Simulation summary

When PdP₄F₁₂ in I4̄3m, No. 217 is calculated with r2SCAN+rVV10, the G is 7 GPa and the Young's modulus (Y) is 18 GPa.
We ran DFT-r2SCAN on Be₂B₂O₅ in Fdd2, No. 43 and found that its G is 82 GPa and its Young's modulus (Y) is 205 GPa.